Calculations on tetragonal YTaRu2Os2Sn2 (space group #115) (temperature: 300) with r²SCAN yield a lattice thermal conductivity in its best direction at 300 K by the Boltzmann equation in r2SCAN of 10.47 W/(m K), a mean lattice thermal conductivity with one isotope of each element at 300 K by the Boltzmann equation in r2SCAN of 10.32 W/(m K), a share of the heat-carrying phonons' scattering that is by four-phonon collisions at 300 K by the Boltzmann equation in r2SCAN of 6.2 %, a free path beyond which half of the heat is carried at 300 K by the Boltzmann equation in r2SCAN of 28.2 nm, a lattice thermal conductivity along a at 300 K by the Boltzmann equation in r2SCAN of 10.47 W/(m K) and a lattice thermal conductivity along b at 300 K by the Boltzmann equation in r2SCAN of 10.47 W/(m K).

With r²SCAN, we obtain for phenacite (Be2SiO4) (temperature: 300, grain: 1000) a lattice thermal conductivity in its best direction at 300 K by the Boltzmann equation in r2SCAN of 80.95 W/(m K), a mean lattice thermal conductivity with one isotope of each element at 300 K by the Boltzmann equation in r2SCAN of 60.98 W/(m K), a share of the heat-carrying phonons' scattering that is by four-phonon collisions at 300 K by the Boltzmann equation in r2SCAN of 2.7 %, a free path beyond which half of the heat is carried at 300 K by the Boltzmann equation in r2SCAN of 167.6 nm, a lattice thermal conductivity along a at 300 K by the Boltzmann equation in r2SCAN of 50.23 W/(m K) and a lattice thermal conductivity along b at 300 K by the Boltzmann equation in r2SCAN of 50.23 W/(m K).

With r2SCAN+rVV10, we obtain for Pb2SnGeTe4 (space group Cm) (temperature: 300) a lattice thermal conductivity in its best direction at 300 K by the Boltzmann equation in r2SCAN of 0.93 W/(m K), a mean lattice thermal conductivity with one isotope of each element at 300 K by the Boltzmann equation in r2SCAN of 0.79 W/(m K), a share of the heat-carrying phonons' scattering that is by four-phonon collisions at 300 K by the Boltzmann equation in r2SCAN of 14.0 %, a free path beyond which half of the heat is carried at 300 K by the Boltzmann equation in r2SCAN of 6.7 nm, a lattice thermal conductivity along a at 300 K by the Boltzmann equation in r2SCAN of 0.62 W/(m K) and a lattice thermal conductivity along b at 300 K by the Boltzmann equation in r2SCAN of 0.93 W/(m K).

With r2SCAN+rVV10, we obtain for 3C-GeC (temperature: 300) a lattice thermal conductivity in its best direction at 300 K by the Boltzmann equation in r2SCAN of 290.98 W/(m K), a mean lattice thermal conductivity with one isotope of each element at 300 K by the Boltzmann equation in r2SCAN of 1184.32 W/(m K), a share of the heat-carrying phonons' scattering that is by four-phonon collisions at 300 K by the Boltzmann equation in r2SCAN of 1.9 %, a free path beyond which half of the heat is carried at 300 K by the Boltzmann equation in r2SCAN of 429.6 nm, a lattice thermal conductivity along a at 300 K by the Boltzmann equation in r2SCAN of 290.98 W/(m K) and a lattice thermal conductivity along b at 300 K by the Boltzmann equation in r2SCAN of 290.98 W/(m K).

With r²SCAN, we obtain for ZnBeSe2 (space group P-4m2) (temperature: 300, grain: 20) a lattice thermal conductivity in its best direction at 300 K by the Boltzmann equation in r2SCAN of 24.48 W/(m K), a mean lattice thermal conductivity with one isotope of each element at 300 K by the Boltzmann equation in r2SCAN of 24.75 W/(m K), a share of the heat-carrying phonons' scattering that is by four-phonon collisions at 300 K by the Boltzmann equation in r2SCAN of 8.5 %, a free path beyond which half of the heat is carried at 300 K by the Boltzmann equation in r2SCAN of 111.9 nm, a lattice thermal conductivity along a at 300 K by the Boltzmann equation in r2SCAN of 24.48 W/(m K) and a lattice thermal conductivity along b at 300 K by the Boltzmann equation in r2SCAN of 24.48 W/(m K).

With r²SCAN, we obtain for trigonal YIn5N6 (space group #157) (temperature: 300, grain: 50) a lattice thermal conductivity in its best direction at 300 K by the Boltzmann equation in r2SCAN of 55.87 W/(m K), a mean lattice thermal conductivity with one isotope of each element at 300 K by the Boltzmann equation in r2SCAN of 50.78 W/(m K), a share of the heat-carrying phonons' scattering that is by four-phonon collisions at 300 K by the Boltzmann equation in r2SCAN of 6.0 %, a free path beyond which half of the heat is carried at 300 K by the Boltzmann equation in r2SCAN of 119.4 nm, a lattice thermal conductivity along a at 300 K by the Boltzmann equation in r2SCAN of 47.86 W/(m K) and a lattice thermal conductivity along b at 300 K by the Boltzmann equation in r2SCAN of 47.86 W/(m K).

Calculations on tetragonal MgHgTe2 (space group #122) (temperature: 300) with r2SCAN+rVV10 yield a lattice thermal conductivity in its best direction at 300 K by the Boltzmann equation in r2SCAN of 0.73 W/(m K), a mean lattice thermal conductivity with one isotope of each element at 300 K by the Boltzmann equation in r2SCAN of 0.71 W/(m K), a share of the heat-carrying phonons' scattering that is by four-phonon collisions at 300 K by the Boltzmann equation in r2SCAN of 33.0 %, a free path beyond which half of the heat is carried at 300 K by the Boltzmann equation in r2SCAN of 29.9 nm, a lattice thermal conductivity along a at 300 K by the Boltzmann equation in r2SCAN of 0.69 W/(m K) and a lattice thermal conductivity along b at 300 K by the Boltzmann equation in r2SCAN of 0.69 W/(m K).

With r²SCAN, we obtain for hexagonal GaAl3As4 (space group #186) a lattice thermal conductivity in its best direction at 300 K by the Boltzmann equation in r2SCAN of 42.61 W/(m K).